r²SCAN+D3(BJ) gives C10H10Cl2CdN6O2 (P-1) a computed minimum vertical band gap of 2.870 eV.
MACE-MPA-0 (machine-learned potential) gives GaHf4V3 (Pmmm) a cell volume per atom of 18.0 Å3/atom.
DFT (PBEsol) predicts that Heusler Ru2SnZr has an incompressibility of 213 GPa.
HSE06+D3(BJ) predicts that S8SnVW2 (Imm2) ((010) biaxial strain, ε∥ = -2.25%, ε⊥ = 0) has a computed bandgap of 0.00 eV.
DFT (r2SCAN) predicts that Ag3I2ClBr6 (C2/m) has a cell volume per atom of 30.7 Å3/atom.
rVV10 predicts that C7H3F2As (P2_1/m) (external pressure of 4 GPa) (remark: doubtful: the cell isn't fully relaxed) has a computed minimum vertical band gap of 2.089 eV.
optB88-vdW predicts that BaGa2InMg (F222) has a density of electronic states g(E) within roughly 0.4 eV on either side of the Fermi level of 0.346 states/eV per atom.
vdW-DF-C09 predicts that AlNaSiTe4 (I-4) (remark: without LO-TO splitting) has a highest optical phonon frequency at Γ of 362 1/cm.